compound	symmetry	method	remark	energy of mixing ΔE_mix (reference states: U2OsAl3 and U2ReAl3, both in space group P63/mmc) [meV atom⁻¹]
U4ReOsAl6	P-3m1	DFT-r2SCAN	doubtful: the cell and its end members may not have kept one structure	-0.033